Computed values

K4BaSnSe2Te2 in Pm, no. 6 | PBEsol | bulk elastic modulus: 11 GPa
Ba3CuN2O in P4/mmm, no. 123 | SevenNet-0 (machine-learned potential) | bulk elastic modulus: 55 GPa